HfPb5O8 [P1], middle pair by DFT (PBEsol) (remark: doubtful: the reference from which the result counts may be unsound) -> defect pairing energy (negative when pairing is favourable) 2.105 eV
magnesium zinc tin oxide (Mg₃ZnSn₂O₈) [Imm2, orthorhombic], V_Mg⁰ center (6-fold site), relative to the pure elements, supercell of 28 atoms by DFT-LDA (remark: doubtful: it includes the strain energy of another functional's geometry) -> energy of formation 9.14 eV